First-principles data

Q: What does r²SCAN give for Mg8Pd2Zn (space group Cm)?
A: The states at the Fermi level per eV per atom of its element (Pd 4d) is 0.094 and the states at the Fermi level per eV per atom of its element (Zn 3d) is 0.004.

Task: estimate the r²SCAN result for Ta2Nb5 (space group R-3m).
Answer: states at the Fermi level per eV per atom of its element (Ta 5d) 1.22 and states at the Fermi level per eV per atom of its element (Nb 4d) 1.14

Task: estimate the r²SCAN result for SrCu3S3 (space group R-3).
Answer: states at the Fermi level per eV per atom of its element (Sr 4d) 0.11, states at the Fermi level per eV per atom of its element (Cu 3d) 0.65 and states at the Fermi level per eV per atom of its element (S 3p) 0.64

Q: What does r2SCAN+rVV10 give for Ba4Pt (space group P2/m)?
A: The states at the Fermi level per eV per atom of its element (Ba 5d) is 0.49 and the states at the Fermi level per eV per atom of its element (Pt 5d) is 0.030.

Q: What does r²SCAN give for TiV2Pt (space group P42/mmc)?
A: The states at the Fermi level per eV per atom of its element (Ti 3d) is 0.70, the states at the Fermi level per eV per atom of its element (V 3d) is 0.85 and the states at the Fermi level per eV per atom of its element (Pt 5d) is 0.23.

Task: estimate the r²SCAN result for La3AgSn3 (space group C2/m).
Answer: states at the Fermi level per eV per atom of its element (La 5d) 0.71, states at the Fermi level per eV per atom of its element (La 4f) 0.058, states at the Fermi level per eV per atom of its element (Ag 4d) 0.042, states at the Fermi level per eV per atom of its element (Sn 5s) 0.014 and states at the Fermi level per eV per atom of its element (Sn 5p) 0.22

Q: What does r²SCAN give for MnPdAuZn (space group I-4m2)?
A: The states at the Fermi level per eV per atom of its element (Mn 3d) is 0.24, the states at the Fermi level per eV per atom of its element (Pd 4d) is 0.17, the states at the Fermi level per eV per atom of its element (Au 5d) is 0.067 and the states at the Fermi level per eV per atom of its element (Zn 3d) is 0.004.

Q: What does r2SCAN+rVV10 give for AsP2 (space group C2/m)?
A: The states at the Fermi level per eV per atom of its element (As 4s) is 0.011, the states at the Fermi level per eV per atom of its element (As 4p) is 0.22 and the states at the Fermi level per eV per atom of its element (P 3p) is 0.036.

Q: What does r²SCAN give for SrLaAuZn (space group F-43m)?
A: The states at the Fermi level per eV per atom of its element (Sr 4d) is 0.51, the states at the Fermi level per eV per atom of its element (La 5d) is 1.09, the states at the Fermi level per eV per atom of its element (La 4f) is 0.14, the states at the Fermi level per eV per atom of its element (Au 5d) is 0.089 and the states at the Fermi level per eV per atom of its element (Zn 3d) is 0.007.

Task: estimate the r²SCAN result for SrMgRuGa2 (space group P4/mmm).
Answer: states at the Fermi level per eV per atom of its element (Sr 4d) 0.56, states at the Fermi level per eV per atom of its element (Ru 4d) 0.26, states at the Fermi level per eV per atom of its element (Ga 4s) 0.007 and states at the Fermi level per eV per atom of its element (Ga 4p) 0.22

Task: estimate the r²SCAN result for La4YS5 (space group I4/m).
Answer: states at the Fermi level per eV per atom of its element (La 5d) 0.82, states at the Fermi level per eV per atom of its element (La 4f) 0.21, states at the Fermi level per eV per atom of its element (Y 4d) 0.77 and states at the Fermi level per eV per atom of its element (S 3p) 0.065

Task: estimate the r²SCAN result for Sc3MnGa3 (space group C2/m).
Answer: states at the Fermi level per eV per atom of its element (Sc 3d) 0.67, states at the Fermi level per eV per atom of its element (Mn 3d) 0.38, states at the Fermi level per eV per atom of its element (Ga 4s) 0.012 and states at the Fermi level per eV per atom of its element (Ga 4p) 0.24